DFT results

With r²SCAN (VASP), we obtain for Al on Sc's site at the coherent twin boundary on (111) in Al3Sc in Pm-3m (a mirror twin) a relaxation volume (far from the fault) of -0.4 Å³.